Computed values

According to r²SCAN + a Boltzmann size-effect model, CaAg in Cmcm ((001) top surface, current along [100], single crystal with fully diffuse surfaces) (remark: not checked against measurements; its bulk resistivity comes from a calculation that missed its lab check) has a ρ_film (5 nm, 295 K) of 25.1 μΩ-cm, a ρ_film (10 nm, 295 K) of 20.5 μΩ-cm and a ρ_film (20 nm, 295 K) of 17.7 μΩ-cm.

According to r²SCAN, an O atom (bonded to 2 Ga and 1 Zn; 3.07 Å from the defect) at an O vacancy (charge 0; the missing O was bonded to 3 Ga; nearest metals Ga at 1.5 Å, Ga at 1.9 Å, Ga at 2.5 Å, Ga at 3.1 Å and Ga at 3.5 Å) in Ga-Zn-O in the amorphous phase (Ga:Zn at. ratio 5:1) (remark: such values missed their lab check; a learned potential made the glass) has a ¹⁷O quadrupole coupling C_Q (eQV_zz/h) of 5.21 MHz and an electric-field-gradient (EFG) asymmetry η of 0.66.

According to r²SCAN + transition-state theory with a kT/h prefactor, a near-interfacial As-centered dangling bond (back-bond atoms: 2 Ga) in Al₂O₃-covered, As-terminated GaAs(001) (0.7 Å into the GaAs from interface 1, the upper As-terminated (001) face of GaAs against Al2O3, total charge +1, reaction: As-H + H in a bond of the channel → bare As + H2) (remark: one path at one site in one model; the bonds that change differ from those named; an end point may not be fully relaxed; a higher saddle may be missing; more than one step, with one saddle converged; not checked against measurements) has a log10 k_−1 (k_−1 in s⁻¹, reverse step, ZPE-corrected) at 125 °C of -5.9 and a log10 k_−1 (k_−1 in s⁻¹, reverse step, ZPE-corrected) at 400 °C of 2.0.

At the ωB97M(2)//PBE0-D3(BJ) level, the gas-phase reaction Sc(OEt)3 → ScH(OEt)2 + MeCHO (remark: not checked against measurements; the saddle lies below the separated products) shows a H_TS − H_reactants at 298 K, single step of 147.9 kJ mol⁻¹.

At the r²SCAN ΔSCF level, a Ga atom (neighbours O at 1.82, 1.83 and 1.91 Å; H at 1.60 Å; nearest metal Zn at 2.97 Å; 1.6 Å from the defect) at interstitial H (charge -1; as H on metal; nearest metals Ga at 1.6 Å, Zn at 2.0 Å, Zn at 2.1 Å, Zn at 3.2 Å and Zn at 3.3 Å) in non-crystalline In–Ga–Zn oxide with [In]:[Ga]:[Zn] = 1:3:6 (remark: not checked against measurements; a learned potential made the glass; usually not the lowest form at this charge; without the cell's charged background, about 0.2 eV higher per unit of positive charge) shows a Ga 2p XPS binding energy shift vs. the mean over Ga atoms in the defect-free film of -0.14 eV.

At the r²SCAN level, oxygen vacancy, amorphous InGaZnO₄, 270 K/ps cooling (structure 5, 168 atoms per cell, E_F = E_C, μ = ½E(O₂)) (remark: a learned potential made the glass; not checked against measurements; corrected for the glass's own relaxation) shows an E_f at the most stable site (q = +2) of 2.18 eV.

According to transition-state theory on optB88-vdW//r²SCAN+rVV10 (no better than guessing on published processes), the initial uptake of methylsilane with no inhibitor on bare Si(100), with buckled dimers (p(2×2)) versus amorphous Si3N4 with 4.3 NH2 and 4.3 NH per nm² (precursor at 10 Pa) (remark: r2SCAN+rVV10 missed its lab check on sticking probabilities; first steps on ideal surfaces, not a film's selectivity; one patch of a glass that a learned potential made; the limits are for a further step that takes 1 s or no time; the slab has a lower form; this approach missed its lab check on selectivity; uptake on bare Si may be too low) has a lower bound of the common logarithm of the bare Si to Si₃N₄ uptake-rate ratio at T = 600 °C of 7.1 and a log10 uptake rate ratio (bare Si/Si₃N₄, 600 °C, upper bound) of 8.3.

At the transition-state theory on r²SCAN+rVV10 level, the reaction N-H* + TiBr4 → N-TiBr3* + HBr on amorphous Si₃N₄ with 4.3×10¹⁴ cm⁻² NH₂ and 4.3×10¹⁴ cm⁻² NH (1.16 nm² surface unit cell, gas-phase pressure of 10 Pa) (remark: this method missed its lab check on sticking probabilities; includes a surface proton's move; its edge-sharing tetrahedra may be unusually reactive; one patch of a glass that a learned potential made; the saddle may be that of another motion; the slab has a lower form) shows an Arrhenius activation energy for reaction from the adsorbed state (250 °C) of 1.16 eV, a log10 A (s⁻¹), reaction from the adsorbed state, 250 °C of 13.0 and a log10 k_fwd (k_fwd in s⁻¹, adsorbed reactant) at 250 °C of 1.9.